Calculations on Sc/Ta co-substituted Pca2₁ ZrO<sub>2</sub> (Sc on 3.12% of cation sites, Ta on 3.12% of cation sites) (unstressed, one Zr<sub>30</sub>ScTaO<sub>64</sub> special quasi-random structure, single-domain, long axis labelled 1, positive 3 along the polarization relative to the fluorite parent phase) with r2SCAN (remark: not checked against measurements) yield an elastic constant C<sub>11</sub> of 349 GPa, an elastic constant C<sub>22</sub> of 386 GPa, an elastic constant C<sub>33</sub> of 379 GPa, an elastic constant C<sub>23</sub> of 125 GPa, an elastic constant C<sub>13</sub> of 100 GPa and an elastic constant C<sub>12</sub> of 133 GPa.
Calculations on polar o-Hf<sub>0.5</sub>Zr<sub>0.5</sub>O<sub>2</sub> with 12.5% of the cations replaced by Sb and 3.12% of the O sites left vacant as compensation (stress-free, one SQS (Hf<sub>14</sub>Zr<sub>14</sub>Sb<sub>4</sub>O<sub>62</sub>), homogeneous switching, polar layers become spacers and spacers become polar) with HSE06 on r2SCAN+rVV10 geometries (remark: not checked against measurements) yield a polarization switching barrier of 45.7 meV per formula unit.
With PBEsol, we obtain for Sn at the Si position in MnP-type nickel monosilicide (remark: not checked against measurements) a ΔE<sub>f</sub> at a hydrostatic volume change ΔV/V<sub>0</sub> = -1.5% of 163 meV, a ΔE<sub>f</sub> at a hydrostatic volume change ΔV/V<sub>0</sub> = +1.5% of -158 meV, a change in defect formation energy at -2% biaxial strain in the (001) plane of 248 meV, a change in defect formation energy at +2% biaxial strain in the (001) plane of -247 meV, a formation energy change ΔE<sub>form</sub> (uniaxial stress ∥ [100], -1% strain) of 42 meV and a formation energy change ΔE<sub>form</sub> (uniaxial stress ∥ [100], +1% strain) of -44 meV.
With r2SCAN+rVV10, we obtain for a 2-atom Rh cluster on bare RuO2(110) (lowest form found, unreacted with the surface) (remark: this method missed its lab check; the slab's magnetism may be an artefact) an E<sub>b</sub>/n relative to isolated adatoms (positive = attractive) of 0.47 eV, an adatom detachment energy (one atom, final state an isolated adatom) of 0.93 eV, an E/atom above the bulk metal of 2.08 eV and an E<sub>b</sub> = (E<sub>slab</sub> + n E<sub>atom</sub> − E<sub>cluster</sub>/slab)/n of 3.71 eV.
With rev-vdW-DF2, we obtain for Ru(C<sub>2</sub>H<sub>5</sub>)* → Ru(C<sub>2</sub>H<sub>4</sub>)* + H* on Ru(10-11) (remark: this method puts whole depositions too far uphill) a reaction energy E<sub>rxn</sub>, non-interacting separate adsorbates of -0.32 eV.
Calculations on gaseous SiH3(StBu)⁺ (doublet, cation of: (tert-butanethiolato)silane) with ωB97X-D3(BJ) yield a Si(center)–H(ligand) distance of 1.473 Å, a silicon–sulfur distance of 2.225 Å, an angle H-Si-H of 115 deg, a narrowest H–Si–S angle of 102 deg and a largest ∠H–Si–S of 105 deg.
Calculations on an O atom (bonded to 2 In and 1 Zn; 3.34 Å from the defect) at interstitial H (charge -1; as H on metal; nearest metals Zn at 1.7 Å, In at 1.9 Å, Zn at 2.9 Å, In at 2.9 Å and In at 3.4 Å) in amorphous InGaZnO4 of low density (5.53 g/cm³) with HSE06 on r2SCAN geometries (remark: such values missed their lab check; a learned potential made the glass; usually not the lowest form at this charge) yield a C_Q (e²qQ/h) of ¹⁷O of 2.03 MHz.
With ωB97M-V//r2SCAN+rVV10, we obtain for the reaction Hf(C2H5)* + 3 F* → Hf vacancy + HfF3(C2H5)(g) at a top Hf atom (originally bonded to 6 F) on HfF<sub>4</sub> in the amorphous phase (1.39 nm² surface cell) (remark: not checked against measurements; one site of one small amorphous model) an etch product desorption energy of 3.04 eV.
With r2SCAN on HSE06 geometries, we obtain for In on Si's site next to interstitial Fe in diamond cubic Si (Fd-3m) (charge 0, spin 3/2, about C2v symmetry, nucleus: Fe with 9 Si at 2.42 to 2.81 Å and 1 In at 2.74 Å, part of the defect and with the most spin) a site spin magnetisation (Voronoi-cell integration) of 2.534 electrons.
Calculations on gas-phase ligand exchange between Zn(C<sub>2</sub>H<sub>5</sub>)<sub>2</sub> and AlH<sub>3</sub> to form ZnH(C<sub>2</sub>H<sub>5</sub>) and AlH<sub>2</sub>(C<sub>2</sub>H<sub>5</sub>) with ωB97X-D3(BJ) yield a Zn–C interatomic distance for the bond that reacts in the first reactant of 1.96 Å, a BO_Mayer(Zn–C) of the reacting bond in reactant 1 of 0.97, a Hirshfeld stockholder charge of the first reactant's zinc atom of 0.48 e, a d(Al–H) of the reacting bond in the second reactant of 1.59 Å, an Al–H Mayer bond order in the second reactant (reacting bond) of 0.95 and a Hirshfeld atomic charge q(Al) in the second reactant of 0.49 e.
With CCSD(T)//ωB97X-D3(BJ), we obtain for gaseous CClI (name: chloroiodomethylene) (remark: not checked against measurements) an electron affinity (vertical) of 1.55 eV, an AEA of 1.93 eV and a negative-ion vertical detachment energy of 2.12 eV.
Calculations on CH<sub>4</sub> adsorption on GaN(0001) covered by OH on 0.75 and H<sub>2</sub>O on 0.25 of the top Ga atoms (adsorbed as the whole molecule, 0.95 per square nanometre) with r2SCAN+rVV10 (remark: the slab has an unscreened polarization field; the surface is metastable, as it has a lower form) yield a surface deformation energy of 0.00 eV, a molecular deformation energy on adsorption of 0.00 eV, an interaction energy (E<sub>int</sub>) of the distorted fragments, adsorbate and surface of -0.15 eV, a dispersion component of the adsorption energy from the nonlocal correlation functional of -0.09 eV, a zero-point vibrational energy difference upon adsorption of 0.03 eV and a highest normal-mode wavenumber of the adsorbate in the harmonic approximation of 3138 cm^-1.